DFT results

Calculations on Zn4Pd2La (P42/mnm, No. 136) with DFT (r2SCAN) yield a mean atoms-in-molecules (AIM) charge on La of 1.54 e, a mean atoms-in-molecules (AIM) charge on Pd of -0.97 e and a mean atoms-in-molecules (AIM) charge on Zn of 0.10 e.
Calculations on WVBaO6 (C2, No. 5) with r²SCAN+U yield a mean atoms-in-molecules (AIM) charge on Ba of 1.72 e, a mean atoms-in-molecules (AIM) charge on V of 2.22 e, a mean atoms-in-molecules (AIM) charge on W of 3.19 e and a mean atoms-in-molecules (AIM) charge on O of -1.19 e.
With DFT (r2SCAN), we obtain for K2Sb4O11 (C2/m, No. 12) a mean atoms-in-molecules (AIM) charge on K of 0.91 e, a mean atoms-in-molecules (AIM) charge on Sb of 3.08 e and a mean atoms-in-molecules (AIM) charge on O of -1.28 e.
With DFT (r2SCAN), we obtain for Ir2SrGe2 (I4/mmm, No. 139) a mean atoms-in-molecules (AIM) charge on Sr of 1.41 e, a mean atoms-in-molecules (AIM) charge on Ir of -0.83 e and a mean atoms-in-molecules (AIM) charge on Ge of 0.12 e.
Calculations on Ga4Rh5Sc (P4/mmm, No. 123) with DFT (r2SCAN) yield a mean atoms-in-molecules (AIM) charge on Sc of 1.55 e, a mean atoms-in-molecules (AIM) charge on Rh of -0.81 e and a mean atoms-in-molecules (AIM) charge on Ga of 0.63 e.
Calculations on MoW2Ti3B4 (Amm2, No. 38) with DFT (r2SCAN) yield a mean atoms-in-molecules (AIM) charge on Ti of 1.27 e, a mean atoms-in-molecules (AIM) charge on W of 0.27 e, a mean atoms-in-molecules (AIM) charge on Mo of 0.42 e and a mean atoms-in-molecules (AIM) charge on B of -1.19 e.
With DFT (r2SCAN), we obtain for PdNi4Ca2As3 (P-4m2, No. 115) a mean atoms-in-molecules (AIM) charge on Ca of 1.41 e, a mean atoms-in-molecules (AIM) charge on Ni of -0.10 e, a mean atoms-in-molecules (AIM) charge on Pd of -0.48 e and a mean atoms-in-molecules (AIM) charge on As of -0.64 e.
Calculations on ReWScBa4O12 (R3m, No. 160) with DFT (r2SCAN) yield a mean atoms-in-molecules (AIM) charge on Ba of 1.62 e, a mean atoms-in-molecules (AIM) charge on Sc of 2.09 e, a mean atoms-in-molecules (AIM) charge on W of 3.09 e, a mean atoms-in-molecules (AIM) charge on Re of 3.08 e and a mean atoms-in-molecules (AIM) charge on O of -1.23 e.
With DFT (r2SCAN), we obtain for CuMgGe (P4/nmm, No. 129) a mean atoms-in-molecules (AIM) charge on Mg of 1.60 e, a mean atoms-in-molecules (AIM) charge on Cu of -0.32 e and a mean atoms-in-molecules (AIM) charge on Ge of -1.28 e.
With DFT (r2SCAN), we obtain for KAcC2N4 (I422, No. 97) a mean atoms-in-molecules (AIM) charge on K of 0.81 e, a mean atoms-in-molecules (AIM) charge on Ac of 2.30 e, a mean atoms-in-molecules (AIM) charge on C of 1.69 e and a mean atoms-in-molecules (AIM) charge on N of -1.62 e.
Calculations on Ti2Si2O7 (C2/m, No. 12) with r²SCAN+U yield a mean atoms-in-molecules (AIM) charge on Ti of 2.12 e, a mean atoms-in-molecules (AIM) charge on Si of 3.34 e and a mean atoms-in-molecules (AIM) charge on O of -1.56 e.
With DFT (r2SCAN), we obtain for In3ZnZr12 (P4/mmm, No. 123) a mean atoms-in-molecules (AIM) charge on Zr of 0.49 e, a mean atoms-in-molecules (AIM) charge on Zn of -1.37 e and a mean atoms-in-molecules (AIM) charge on In of -1.49 e.
Calculations on Ni4ZrGe2 (P42/mnm, No. 136) with DFT (r2SCAN) yield a mean atoms-in-molecules (AIM) charge on Zr of 1.66 e, a mean atoms-in-molecules (AIM) charge on Ni of -0.21 e and a mean atoms-in-molecules (AIM) charge on Ge of -0.42 e.
Calculations on ZrInCuTe3 (P21/m, No. 11) with r²SCAN+rVV10 yield a mean atoms-in-molecules (AIM) charge on Cu of 0.13 e, a mean atoms-in-molecules (AIM) charge on In of 0.59 e, a mean atoms-in-molecules (AIM) charge on Zr of 1.74 e and a mean atoms-in-molecules (AIM) charge on Te of -0.82 e.
Calculations on Ga12Pd6Ca (R-3m, No. 166) with DFT (r2SCAN) yield a mean atoms-in-molecules (AIM) charge on Ca of 1.43 e, a mean atoms-in-molecules (AIM) charge on Pd of -0.75 e and a mean atoms-in-molecules (AIM) charge on Ga of 0.26 e.
With DFT (r2SCAN), we obtain for BaMnGa3 (Pm-3m) a mean atoms-in-molecules (AIM) charge on Ba of 1.18 e, a mean atoms-in-molecules (AIM) charge on Mn of -0.04 e and a mean atoms-in-molecules (AIM) charge on Ga of -0.38 e.
Calculations on VTe2 (P63/mmc, No. 194) with r²SCAN+rVV10 yield a mean atoms-in-molecules (AIM) charge on V of 1.13 e and a mean atoms-in-molecules (AIM) charge on Te of -0.56 e.
Calculations on Hf3Co2Ru (P4/mmm) with DFT (r2SCAN) yield a mean atoms-in-molecules (AIM) charge on Hf of 1.44 e, a mean atoms-in-molecules (AIM) charge on Co of -1.33 e and a mean atoms-in-molecules (AIM) charge on Ru of -1.67 e.
With DFT (r2SCAN), we obtain for Al2Cu5Si (I4/mmm, No. 139) a mean atoms-in-molecules (AIM) charge on Cu of -0.47 e, a mean atoms-in-molecules (AIM) charge on Al of 1.21 e and a mean atoms-in-molecules (AIM) charge on Si of -0.05 e.
With r²SCAN+rVV10, we obtain for InBiSe2 (R-3m, No. 166) a mean atoms-in-molecules (AIM) charge on Bi of 1.04 e, a mean atoms-in-molecules (AIM) charge on In of 0.69 e and a mean atoms-in-molecules (AIM) charge on Se of -0.86 e.
Calculations on Sn2MgBa3O9 (P-3m1, No. 164) with DFT (r2SCAN) yield a mean atoms-in-molecules (AIM) charge on Ba of 1.59 e, a mean atoms-in-molecules (AIM) charge on Mg of 1.77 e, a mean atoms-in-molecules (AIM) charge on Sn of 2.56 e and a mean atoms-in-molecules (AIM) charge on O of -1.30 e.
Calculations on Y5AuZn2 (I4/mcm) with DFT (r2SCAN) yield a mean atoms-in-molecules (AIM) charge on Y of 1.34 e, a mean atoms-in-molecules (AIM) charge on Au of -3.01 e and a mean atoms-in-molecules (AIM) charge on Zn of -1.83 e.
With DFT (r2SCAN), we obtain for Y3Ir2Si2 (Cmcm) a mean atoms-in-molecules (AIM) charge on Y of 1.64 e, a mean atoms-in-molecules (AIM) charge on Ir of -2.26 e and a mean atoms-in-molecules (AIM) charge on Si of -0.20 e.
With r²SCAN+rVV10, we obtain for VTiTe4 (C2/m, No. 12) a mean atoms-in-molecules (AIM) charge on Ti of 1.47 e, a mean atoms-in-molecules (AIM) charge on V of 1.15 e and a mean atoms-in-molecules (AIM) charge on Te of -0.65 e.